Simulation summary

- orthorhombic HfMoMn (Imma): r²SCAN density 11.06 g/cm³, energy above competing phases 44 meV/atom, cohesive energy 5.21 eV/atom, states at Fermi level 0.61 per eV per atom